DFT results

At the r²SCAN level, the NiPdSn₄ (101) surface in No. 123 (7.3 Å thick layer) shows a density of states within about 0.2 eV of the Fermi level of 0.452 states/eV per atom.
At the r²SCAN+D3(BJ) level, a substitutional S impurity at the O site (S_O) (site 2 of 3) in CdMg₂O₆Sn₃ in No. 1 (substituted fraction x = 1/12) shows a calculated widest gap near the Fermi level of 1.885 eV and a calculated gap between filled and empty levels of 1.885 eV.
At the r²SCAN+D3(BJ) level, the Pd₃Sc₂Y (110) surface in No. 123 (4.7 Å thick layer) shows a surface energy of 1.42 J/m².
At the PBEsol level, HfIr₄Zn₂Zr in No. 119 shows a formation energy of -0.59 eV per atom.
According to vdW-DF-cx, BiBr₂SbSr₄ in No. 11 has a calculated band gap of 0.97 eV.
At the HSE06 level, the AgLaMgPd (112̄0) surface in No. 160 (7.0 Å thick layer) shows a density of states within about 0.2 eV of the Fermi level of 0.277 states/eV per atom.
According to r²SCAN+D3(BJ), Hf₂Se₃TaTe₃ in No. 1 has a lattice constant a of 3.760 Å, a lattice constant b of 7.602 Å, a lattice constant c of 9.306 Å, a density of 7.896 g/cm³, a mean distance to the nearest neighbour of 2.694 Å and a mean distance from Ta to its 6 nearest neighbours of 2.709 Å.
At the BEEF-vdW level, the FeNi (001) surface in No. 141 (12.4 Å thick layer) (remark: doubtful: it includes the strain energy of another functional's geometry) shows a surface energy of 2.21 J/m².